We ran ωB97M-V/SMD//B3LYP-D4 with no outer waters on [In(C2H7O7P2)(H2O)4]²⁺ in aqueous solution (octahedral, singlet, ligand bound by 2 phosphoryl O, protonated at alcohol O and phosphoryl O ×3; ligand, in any protonation state: 1-hydroxyethane-1,1-diphosphonate) and found that its lowest Wiberg bond order from In to the ligand's phosphoryl O is 0.36, its highest Wiberg bond order from In to the ligand's phosphoryl O is 0.40, its lowest Wiberg bond order from In to water is 0.31 and its highest Wiberg bond order from In to water is 0.32.